Computed values

| Compound | Space group | System | Functional | Remark | Result |
|---|---|---|---|---|---|
| ferroelectric Pca2_1 Hf<sub>0.5</sub>Zr<sub>0.5</sub>O<sub>2</sub>(111) film sandwiched between Ru(0001) electrodes under short-circuit conditions | - | 6 cation planes thick, ordered alloy, hcp Ru strained to fit the film, abrupt single-domain model, polarization counted from cubic fluorite, with Zn in place of all the outermost cations and 1 O removed for each outermost cation at its top interface, at the bottom electrode | PBEsol on r2SCAN+rVV10 geometries | the same calculation in r2SCAN+rVV10 missed its lab check; includes any change in the interface's bonding | change in electron barrier height on polarisation reversal (pointing away from the electrode minus towards it) -0.10 eV |
| surface reaction SiIN(CH<sub>3</sub>)<sub>2</sub>_ads → N(CH<sub>3</sub>)<sub>2</sub>_ads + SiI_ads at the Si/Ti-terminated (0001) surface of Ti<sub>5</sub>Si<sub>3</sub> | - | - | optB88-vdW//rev-vdW-DF2 | the same calculation in rev-vdW-DF2 missed its lab check; the program warned about an electronic state | forward activation barrier from the adsorbed reactant 1.11 eV |
| amorphous Si<sub>3</sub>N<sub>4</sub> slab bearing 4.3 NH<sub>2</sub> and 4.3 NH per square nanometer of surface | - | etch step (*N)2(*NH)SiF + HF(g) → (*N)(*NH)SiF2 + *NH (HF breaking the Si-N back bond (to *N)), reacting Si: initial d(Si-F) = 1.61 Å, d(Si-N) = 1.70, 1.78, 1.82 Å, 1.78 Å bond broken, 1.16 nm² supercell | RPBE//r2SCAN+rVV10 | not checked against measurements; a proton is already shared or passed in the adsorbed state; one patch of a glass that a learned potential made; one site of one small amorphous model; the surface is metastable, as it has a lower form | binding energy of the reactant to the surface (negative if bound) -0.40 eV |
| HfC (hafnium monocarbide) | No. 225 | hafnium-site silicon, Δμ<sub>i</sub> ≤ 0 and vacancy E<sub>f</sub> ≥ 0 as the only bounds on the rich limits, no limits from other compounds | r²SCAN | not checked against measurements | dissolution energy of Si from bulk Si (Hf-rich) 4.96 eV; dissolution energy of Si from bulk Si (C-rich) 3.52 eV |
| clean (-111) facet of m-HfO<sub>2</sub> | - | band of the Hf-O stretch of O bonded to Hf and Mo (mixed with the Mo-O stretch of O bonded to three Hf and Mo; Hf-O stretch of O bonded to two Hf and Mo; one mode per cell) at the reacting site after the step MoO2Cl2 → MoO2Cl* + Cl*, slab model with a cell area of 1.3 nm² | PBEsol | the product may have lower forms | average length of the bonds undergoing the stretching vibration 2.272 Å |
| water-driven breaking of the Si–O bond in Si(OH)<sub>3</sub>–OPO(OH)<sub>2</sub> (model cluster for PSG) in aqueous solution, promoted by NH<sub>3</sub> | - | microsolvated by 3 extra waters, 1 mol/L etchant, associative route | LC-ωPBE-D3(BJ)/SMD//B3LYP-D4 | this method missed its lab check; in ωB97M-V/SMD it lies below a neighboring minimum, so is no barrier from that side | ΔG<sub>TS2</sub> relative to the free reactants (Si-O breaking, T = 25 °C) -19.6 kJ mol⁻¹ |
| bixbyite indium sesquioxide | - | indium-site gallium paired with indium-site silicon, lowest formation energy configuration for each q | DD-r2SCAN | not checked against measurements | minimum principal component of the elastic dipole tensor, charge state +1, Fermi level at the valence band maximum (positive for expansion) -23.4 eV; intermediate principal value of the elastic dipole tensor (positive = expansive) for charge state +1, Fermi level at the VBM -22.9 eV; highest principal component of the elastic dipole tensor, P<sub>max</sub> (charge state +1, Fermi level at the valence band maximum, positive for expansion of the host) -11.9 eV |
| the reaction CH3CH(CH3)OH* → CH3CH(CH3)O* + H* on Ir(111) precovered with 1.9 (Cp) per nm² | - | 1.61 nm² cell | optB88-vdW//rev-vdW-DF2 | the same calculation in rev-vdW-DF2 missed its lab check on clean surfaces' barriers; the layer has a lower arrangement that the search missed | forward activation barrier from the adsorbed reactant 0.60 eV |
| amorphous indium gallium oxide with an atomic In:Ga ratio of 2:1 | - | O atom (bonded to 3 In and 1 Ga; 2.69 Å from the defect) at an O vacancy holding two H (charge +2; as one H on metal and a hydroxyl; the missing O was bonded to 1 In and 2 Ga; nearest metals Ga at 1.8 Å, Ga at 2.0 Å, In at 2.6 Å, In at 3.3 Å and In at 3.3 Å) | LAK on r2SCAN geometries | such values missed their lab check; a learned potential made the glass; includes a lasting rearrangement of the glass | C_Q (e²qQ/h) of ¹⁷O -1.68 MHz |
| one Sr atom on free-standing pristine monolayer 1T-HfS2 | - | - | HSE06+rVV10 on r2SCAN+rVV10 geometries | not checked against measurements; may not be converged; assumes that the spin changes freely | cross-layer diffusion barrier starting at the landing site 6.19 eV |
| amorphous InGaZnO_x (In/Ga/Zn molar ratio 3/1/2) | - | O atom (bonded to 2 In and 1 Ga; 3.97 Å from the defect) at an O vacancy with one H 2.3 Å away (charge -1; as H on metal; the missing O was bonded to 3 In and 1 Ga; the metals nearest to the vacant site are Ga at 1.8 Å, In at 2.1 Å, In at 2.3 Å, In at 2.7 Å and Zn at 3.0 Å) | HSE06 on r2SCAN geometries | such values missed their lab check; a learned potential made the glass; the structure isn't a minimum in HSE06; it may ionize in a larger cell; metals trap two of the electrons, and in HSE06 such forms are almost never as stable as charge +1 | C_Q (e²qQ/h) of ¹⁷O 5.13 MHz |
| (101)-oriented alpha-cristobalite SiO<sub>2</sub> with a silanol number of 4.9 OH/nm2 (all single silanols) | - | reaction O-SiH2(NEt2)* + NH3 → O-SiH(NH2)(NEt2)* + H2 (co-reactant's ligand exchange; following O-H* + SiH2(NEt2)2 → O-SiH2(NEt2)* + HNEt2; the grafted Si is bonded to one O of the surface), computational cell spanning 1.63 nm^2 | r2SCAN+rVV10 | - | highest occupied level of the slab relative to the vacuum level before the reaction -6.24 eV; vacuum-aligned lowest empty level of the slab before the surface reaction -1.05 eV; transition-state shift in the cell's outward dipole with respect to the surface before the reaction step 0.02 e Å |
| interfacial Cu in the Mo(110)/N-TaN(0001) coincidence interface (N-terminated TaN, WC structure type) | - | area per solute 1.05 nm², supercell with 15:14 surface cells, rotation angle 0.4°, in-plane strains in TaN of 1.4% and -0.7% | r²SCAN | this method missed its lab check; an idealized interface, with no sites tried inside the TaN; the fracture surfaces are metastable | Rice-Wang change in cleavage work per impurity atom (negative when embrittling), impurity left on the TaN side of the cleaved interface -0.22 eV; change in ideal work of separation per unit area on solute segregation, solute remaining on the TaN surface -0.03 J/m² |
| amorphous gallium zinc oxide with an atomic Ga:Zn ratio of 1:2 | - | Zn atom (bonded to 4 O; to 5 O without the defect; 3.69 Å from the defect) at an O vacancy with one H 2.1 Å away (charge +1; as H on metal; the missing O was bonded to 3 Ga; the metals nearest to the vacant site are Ga at 1.9 Å, Ga at 2.2 Å, Ga at 2.4 Å, Zn at 2.6 Å and Zn at 2.7 Å) | HSE06 on r2SCAN geometries | such values missed their lab check; a learned potential made the glass | QCC C_Q for Zn-67 16.8 MHz |
| formation of adsorbed Cp and SiI from adsorbed cyclo[CH(SiI)CHCHCHCH] on silicon-terminated C49-TiSi<sub>2</sub>(021) (axis convention a < c < b) | - | - | r2SCAN+rVV10//rev-vdW-DF2 | the same calculation in rev-vdW-DF2 missed its lab check | forward activation barrier from the adsorbed reactant 0.77 eV |
| H interstitial near the GeO<sub>2</sub>–Ge(111) interface | - | 1.2 Å deep in the amorphous GeO<sub>2</sub> measured from interface #1, number of O bonds 1 for charge +1 e and 1 for charge -1 e | HSE06 | one site in one model; shallow levels aren't counted; the H stays a proton, with its electrons on the stack's own atoms | stable charge state q for E<sub>F</sub> = E<sub>V</sub> (Ge) 1 e; charge state of lowest formation energy at the Ge conduction band minimum -1 e |
| NF<sub>3</sub> on Si(111) terminated by one Cl atom per surface Si atom | - | non-dissociative adsorption, θ = 0.87 nm⁻² | r2SCAN+rVV10 | - | min. nonbonded d(F···Cl), F in adsorbate, Cl in surface 3.36 Å; largest change in F-N bond length on adsorption 0.001 Å |
| (Be, Zr)-codoped w-AlN with Be on 4.17% and Zr on 4.17% of cation sites | - | zero stress, single Al<sub>44</sub>Be<sub>2</sub>Zr<sub>2</sub>N<sub>48</sub> SQS, lowest-energy unconstrained switching path found, 48 f.u. reversed | r2SCAN+rVV10 | - | volume per cation site at the transition state 21.29 Å^3; c/a ratio at the transition state 1.604; calculated electronic band gap (at the transition state) 3.72 eV |
| the reaction Ni(cyclo[CCHCHCHCH])(NO)* → Ni(NO)* + cyclo[CCHCHCHCH]* on Ni/Si-terminated NiSi(010) (axes b < a < c) | - | - | harmonic transition-state theory on rev-vdW-DF2 | this method missed its lab check on barriers | log10(k<sub>rev</sub>/s⁻¹) at 300 °C, per site at unit coverages 11.3 |
| amorphous InGaZnO_x (In/Ga/Zn molar ratio 2/1/3) | - | O atom (bonded to 2 In, 1 Ga and 1 Zn; 2.81 Å from the defect) at interstitial H (charge -1; as a hydroxyl; nearest metals Zn at 2.4 Å, Ga at 2.4 Å, Zn at 2.4 Å, Zn at 2.7 Å and Ga at 3.1 Å) | LAK on r2SCAN geometries | such values missed their lab check; a learned potential made the glass; it may ionize in a larger cell; metals trap two of the electrons, and in HSE06 such forms are almost never as stable as charge +1 | C_Q (e²qQ/h) of ¹⁷O 3.27 MHz |
| one chlorine atom introduced into the amorphous W<sub>64</sub>B<sub>20</sub>N<sub>16</sub> structure | - | in one cell, at the most stable site, with nearby atoms W 2.45, W 2.49, W 2.66, W 2.73, N 2.77, N 2.81, N 2.81, N 2.82, W 2.93, W 3.09 Å away, without zero-point energy | RPBE on rescaled r2SCAN geometries | not checked against measurements; a most stable site has a host atom moved to another place, and a lower one may have been missed; a learned potential made the glass | solution energy E<sub>s</sub> per dissolved atom at the energetically preferred site, from Cl<sub>2</sub> gas 1.08 eV |
| aqueous deprotonation reaction [Bi(SO<sub>4</sub>)(H<sub>2</sub>O)<sub>6</sub>]⁺ → [Bi(SO<sub>4</sub>)(OH)(H<sub>2</sub>O)<sub>5</sub>] + H⁺ | - | ligand, in any protonation state: sulfate | ωB97M-V/SMD//B3LYP-D4 with no outer waters and a literature proton hydration energy | this method missed its lab check; the method's mean absolute error on like measurements is 4.1 log units | acid dissociation constant (pKa) at 25 °C -0.1; standard Gibbs free energy of reaction at 25 °C -0.4 kJ mol⁻¹ |
| interstitial H in amorphous In-Ga-Sn oxide (In:Ga:Sn = 4:1:1) | - | 155-atom sample no. 4 | HISS | a learned potential made the glass; not checked against measurements | thermodynamic transition level (+1/-1) below E<sub>C</sub> (most favorable site per charge state, only hydride configurations at q = -1) -0.95 eV; (+1/-1) charge transition level below the conduction band minimum, between the most stable site of each charge state -0.80 eV |
| amorphous gallium zinc oxide with an atomic Ga:Zn ratio of 1:1 | - | O atom (bonded to 1 Ga and 2 Zn at 1.84 to 2.01 Å), defect-free quenched configuration #6 | r²SCAN | such values missed their lab check; a learned potential made the glass | C_Q (e²qQ/h) of ¹⁷O 2.51 MHz; EFG asymmetry parameter η 0.77 |
| Ru on the Al site at the (112)[1-10] symmetric tilt grain boundary of θ-CuAl<sub>2</sub> | - | with 1.21 solute atoms per square nanometre | PBEsol + Landauer transport | the same calculation in r2SCAN missed its lab check on pure metals' clean boundaries; may include another fault beside the boundary; a lower structure may exist; a lower, rearranged form isn't counted; may not be converged | solute-induced increase in specific grain boundary resistance 0.181 fΩ m²; resistance-area product 0.697 fΩ m²; average electron reflection coefficient 41.8 %; Landauer G/A 0.5988 ×10¹⁵ S/m² |
| diffusion of the pair of substitutional Si and a vacancy on Al sites along the Σ3 (112)[1-10] symmetric tilt grain boundary in L12 Al3Sc | - | - | PBEsol | not checked against measurements | energy change on moving the defect from bulk Al<sub>3</sub>Sc to the boundary (negative if energetically favourable) -0.85 eV |
| bare Rh(111) | - | band of the bend of CH bonded to two C and Co (the 5th highest in wavenumber of 6 such; 2 modes per cell) at the reacting site after the step CoCp(CO)2 → Co(C5H5)(CO)* + CO*, 1.0 nm² cell | r2SCAN+rVV10 | such values missed their lab check in r2SCAN+rVV10; the product may have lower forms | harmonic vibrational frequency of the band's lowest mode 920 1/cm; maximum harmonic wavenumber among the band's modes 934 1/cm |
| carbon on the oxygen site near the interface of a-SiO<sub>2</sub> on a-InGaZnO<sub>4</sub> | - | within non-crystalline InGaZnO<sub>4</sub>, 6.4 Å from interface no. 2 | TASK | one site in one model; the glass itself may hold the carrier; includes a wider rearrangement of the stack; an unsure charge correction; the same calculation in HSE06 missed its lab check | Fermi level above the amorphous InGaZnO<sub>4</sub> VBM at which charge states +4 and +2 have equal formation energy 2.05 eV |
| alpha-aluminium oxide | No. 167 | aluminum-site germanium paired with aluminum-site magnesium, lowest formation energy configuration for each q | HSEsol | not checked against measurements | relaxation volume in charge state 0 5.0 Å^3; slope of the defect formation energy versus biaxial strain in the (001) plane (tensile positive) for charge state 0 -141 meV/%; dE_f/dε (uniaxial stress ∥ [100], tensile ε > 0, q = 0) -50 meV/% |
| C | Fd-3m | Gd on C's site, neutral, 1 unpaired electron, 1e20 defects/cm³ | r2SCAN + T-matrix and Boltzmann transport | this method missed its lab check; leaves out scattering by the defect's spin or reorientation; the force constants are rough; its structure depends on the supercell's size | average inverse relaxation time for phonon-defect scattering at 4 THz (mass term only) 15 ns⁻¹; average inverse relaxation time for phonon-defect scattering at 6 THz (mass term only) 690 ns⁻¹; average inverse relaxation time for phonon-defect scattering at 8 THz (mass term only) 390 ns⁻¹; average inverse relaxation time for phonon-defect scattering at 12 THz (mass term only) 83 ns⁻¹; average inverse relaxation time for phonon-defect scattering at 16 THz (mass term only) 56 ns⁻¹; average inverse relaxation time for phonon-defect scattering at 24 THz (mass term only) 76 ns⁻¹ |
| ZrO<sub>2</sub> + 6.25 at.% La + 6.25 at.% Ta (cation basis), orthorhombic Pbca, antipolar | - | lattice-matched to the polar phase's (001) plane under -2% biaxial strain, own minimum-energy orientation, cation disorder from a single Zr<sub>28</sub>La<sub>2</sub>Ta<sub>2</sub>O<sub>64</sub> SQS | r2SCAN+rVV10 | not checked against measurements | energy above the polar Pca2_1 film -42.4 meV per formula unit |
| gaseous As(SiH3)2 | - | name: bis(silyl)arsenic | binary-encounter-Bethe (BEB) theory on G0W0 levels//ωB97X-D3(BJ) | not checked against measurements | electron energy E<sub>max</sub> at peak ionization cross section 56 eV |